crystal & symmetry & method & result \\
\hline
SrGaTeO6 & P-31c & HSE & magnitude of the largest O magnetic moment within atomic spheres 0.24 μB \\
Co$_2$Fe$_2$Li$_3$O$_8$ & P$\bar{1}$ & HSE & magnitude of the largest Fe magnetic moment within atomic spheres 4.03 μB; magnitude of the largest Co magnetic moment within atomic spheres 1.04 μB; magnitude of the largest O magnetic moment within atomic spheres 0.21 μB \\